DFT (r2SCAN) predicts that the (010) surface of WCrGe2Si2 in Amm2 (9.1 Å film) (remark: doubtful) has a density of states within about 0.2 eV of the Fermi level of 0.669 states/eV per atom.
DFT-PBE gives the (100) surface plane of monoclinic TaW in No. 10 (6.6 Å thick layer) a density of states within about 0.2 eV of the Fermi level of 1.261 states/eV per atom.
DFT-PBE predicts that the (100) surface of HfZrAl6 in I4mm (4.0 Å film) has a density of states within about 0.2 eV of the Fermi level of 0.638 states/eV per atom.
DFT (r2SCAN) gives the (110) surface of MoB4 in Immm (10.1 Å film) a density of states within about 0.2 eV of the Fermi level of 0.234 states/eV per atom.
LDA (VWN) predicts that a sheet of ZrTe2 in P-3m1 (4 layers) has a density of states within about 0.2 eV of the Fermi level of 0.342 states/eV per atom.
DFT-PBEsol gives the (100) surface of PdNiSi2 in P21 (9.0 Å film) a density of states within about 0.2 eV of the Fermi level of 0.370 states/eV per atom.
DFT-PBEsol predicts that a thin film exposing the (001) face of iron monoboride (ca. 7 Å thick, outermost boron exchanged for phosphorus) has a density of states within about 0.2 eV of the Fermi level of 0.637 states/eV per atom, a spin polarisation near the Fermi level of -38.24 % and a largest spin moment on one atom of 1.448 μB.
PW91 predicts that Ti3Sn in Cmcm has a density of states within about 0.2 eV of the Fermi level of 0.991 states/eV per atom.